Within PET-OMAD-S (machine-learned potential), Hf5CN4 (space group R-3m, no. 166) is found to have a VRH shear modulus G of 163.3 GPa, a polycrystalline Young's modulus (Hill) of 404.6 GPa, a c11 of 464.4 GPa, a c12 of 137.7 GPa, a c13 of 173.7 GPa and a c33 of 424.3 GPa.
Within GFN1-xTB (tight binding), B4NP2As (space group Amm2) (remark: doubtful: the cell is unstable against strain in DFT) is found to have a VRH shear modulus G of 129.6 GPa, a polycrystalline Young's modulus (Hill) of 317.6 GPa, a Poisson's ratio (Voigt–Reuss–Hill average) of 0.225, a Vickers hardness H_V from an empirical formula of 19.57 GPa, a polycrystalline longitudinal sound velocity of 9.878 km/s and an aggregate shear-wave velocity V_S of 5.884 km/s.
Within PBEsol, niobium mononitride (space group I41md, no. 109) is found to have a VRH shear modulus G of 249.8 GPa, a polycrystalline Young's modulus (Hill) of 601.5 GPa, a c11 of 734.1 GPa, a c12 of 156.6 GPa and a c13 of 154.8 GPa. In experiments on NbN (phase not stated), the shear modulus is 156 GPa (isotropic average). In experiments on NbN (ε, hexagonal, P63/mmc), the Young's modulus is 480 GPa.
PbGe4 (space group I-4m2, no. 119) was studied in MACE-MPA-0 (machine-learned potential), where its VRH shear modulus G equals 21.22 GPa, its polycrystalline Young's modulus (Hill) equals 55.69 GPa, its c11 equals 84.20 GPa, its c12 equals 24.31 GPa, its c13 equals 40.03 GPa and its c33 equals 67.33 GPa.
Within PET-OMat-S (machine-learned potential), K4Sb3 (space group Cmcm) is found to have a VRH shear modulus G of 8.91 GPa, a polycrystalline Young's modulus (Hill) of 22.08 GPa, a Poisson's ratio (Voigt–Reuss–Hill average) of 0.240, a polycrystalline longitudinal sound velocity of 2.948 km/s, an aggregate shear-wave velocity V_S of 1.725 km/s and a θ_D^el of 164.7 K.
Within PET-OMat-S (machine-learned potential), MgTi2P2Cl2 (space group Cm, no. 8) is found to have a VRH shear modulus G of 21.59 GPa, a polycrystalline Young's modulus (Hill) of 55.20 GPa, a Poisson's ratio (Voigt–Reuss–Hill average) of 0.278, a polycrystalline longitudinal sound velocity of 4.801 km/s, an aggregate shear-wave velocity V_S of 2.661 km/s and a θ_D^el of 326.9 K.
Within rSCAN, cubic perovskite lead hafnate is found to have a VRH shear modulus G of 97.42 GPa, a polycrystalline Young's modulus (Hill) of 248.7 GPa, a c11 of 359.7 GPa, a c12 of 98.13 GPa and a c44 of 79.88 GPa.
CdZnW2O8 (space group P2) was studied in PBEsol, where its VRH shear modulus G equals 42.30 GPa, its polycrystalline Young's modulus (Hill) equals 115.2 GPa, its Poisson's ratio (Voigt–Reuss–Hill average) equals 0.362, its polycrystalline longitudinal sound velocity equals 4.973 km/s and its aggregate shear-wave velocity V_S equals 2.313 km/s.